Simulation summary

According to VASP (PBE-D3), [Zn(tetrazine)Pt(CN)<sub>4</sub>] under −0.4% strain has a BE of SO<sub>2</sub> of 62.3 kJ/mol, a BE of N<sub>2</sub>O of 32.0 kJ/mol, a density (calc.) of 1.89 g cm⁻³ and a pore limiting diameter of 4.2 Å.